DFT results

Crystal & System & Theory & Remark & Result \\
\hline
amorphous Si3N4 with 4.3 NH2 and 4.3 NH per nm² & SiCl4 adsorbed, 1.16 nm² cell, gas at 10 Pa & transition-state theory on ωB97M-V//r²SCAN+rVV10 & not checked against measurements; includes a surface proton's move; one patch of a glass that a learned potential made; the slab has a lower form & log10 of the fractional coverage of physisorbed or chemisorbed intact molecules in equilibrium with the gas at 250 °C, not counting reactions -3.1 \\
t-Hf$_{0.5}$Zr$_{0.5}$O$_2$ (112) slab in vacuum (P42/nmc, 8 cation layers) & alternating Hf/Zr planes, NH replacing O at a coverage of 3 per 37 Å² per side, indexed to a 3.6 × 3.6 × 5.2 Å cell & r²SCAN+rVV10 & not checked against measurements; sensitive to the arrangement of H & magnitude of the vacuum potential step across the slab 0.00 eV \\